TiPdSi2 (space group P4/mmm), +2% (001) biaxial strain; PBEsol; cell volume per atom: 14 A^3/atom
Zr6CrAs2 (space group P-62m), under 5 GPa pressure; MS-PBEl; cell volume per atom: 19 A^3/atom
Al2Ti2O7 (space group C2/c); PET-MAD-S 1.6 (machine-learned potential); cell volume per atom: 12 A^3/atom
Ta3Pd2 (space group I4/mmm), -3% (100) biaxial strain; EAM (force field); cell volume per atom: 17 A^3/atom
NaLiGeTeO6 (space group R3), +2% biaxial strain in the (0001) plane; PBEsol; cell volume per atom: 12 A^3/atom
Zr6NiGe2 (space group P-62m); r2SCAN; cell volume per atom: 20 A^3/atom
SrSnF6 (space group R-3); PBEsol; cell volume per atom: 21 A^3/atom
LiScPdGe (space group P-43m), -1% (111) biaxial strain; PBEsol; cell volume per atom: 16 A^3/atom